Calculated properties

At the PET-OMAD-S (machine-learned potential) level, CdZn5Se6 in P3m1 shows a shear modulus (Hill average) of 25.02 GPa, a Young's modulus (Hill average) of 65.75 GPa, an elastic constant C11 of 91.78 GPa, an elastic constant C12 of 44.43 GPa, an elastic constant C13 of 35.48 GPa and an elastic constant C33 of 116.5 GPa.
According to DFT (PBE), Mg6ZnO7 in R-3m has a mean electron mass of 0.43 m_e.
According to LAK, TaVO5 in P21/m has a calculated smallest direct gap of 2.101 eV.
According to PBE+U, Sr4MoMn3O12 in P4/mmm has a net moment of 0.6 μB/atom.
At the MS2 level, Au2CuIn in P4/mmm shows a density of states within about 0.2 eV of the Fermi level of 0.297 states/eV per atom and a mean Fermi velocity of 11.59 10⁵ m/s.
At the vdW-DF level, ordered Ge0.75Si0.25 in P-4m2 shows a volume of 25 Å³/atom.
At the DFT (PBE) level, a two-dimensional structure of ordered Mg0.5Zn0.5Cl2 shows a mean in-plane Young's modulus of the sheet of 39.00 N/m.
According to PET-MAD-S 1.6+D3(BJ) (machine-learned potential), TaVSe5 in Pm (at 3 GPa) has a volume of 24 Å³/atom.
At the revPBE level, a two-dimensional structure of NbSn3S8 (isotropic in-plane strain of +1%) shows a density of states within about 0.2 eV of the Fermi level of 0.367 states/eV per atom.
According to rSCAN, CaH2O2 in P-3m1 (-0.75% biaxial strain parallel to (0001)) has a mean electron mass of 0.49 m_e.
At the PBE+D3 level, Ga3PAsSb in Imm2 (+2.4% strain applied along the [001] axis) shows a hole mass (harmonic mean over directions) of 0.075 m_e.
At the PET-OMat-S (machine-learned potential) level, Ag3In4 in I4/mmm (+1.5% biaxial strain in the (001) plane) shows an energy relative to the unstrained cell of 1.325 meV/atom and a mean in-plane stress, positive in tension of 0.559 GPa.